Calculated properties

LAK ΔSCF on r2SCAN geometries run on melt-quenched amorphous InGaZnO4 (quench rate 270 K/ps), O atom (of a hydroxyl; neighbours Zn at 2.01 Å (which has 4 O), Zn at 2.06 Å (4 O), In at 2.34 Å (6 O); H at 0.968 Å; 0.97 Å from the defect) at interstitial H (charge -1; as a hydroxyl; nearest metals Zn at 2.6 Å, Zn at 2.7 Å, Zn at 2.8 Å, In at 2.9 Å and In at 3.3 Å) (remark: a learned potential made the glass; metals trap two of the electrons, and in HSE06 such forms are almost never as stable as charge +1; includes a lasting rearrangement of the glass; without the cell's charged background, about 0.2 eV higher per unit of positive charge) finished: O 1s BE shift vs. mean O BE of the defect-free film = 1.57 eV
HSE06 ΔSCF on r2SCAN geometries run on low quartz (SiO2), tin incorporated on the silicon sublattice neighboring a silicon-site vacancy, charge 0, atom: O with 2 O at 1.44 to 1.48 Å, part of the defect (remark: such values missed their lab check) finished: O 1s core-level binding energy shift from the defect-free crystal = 3.97 eV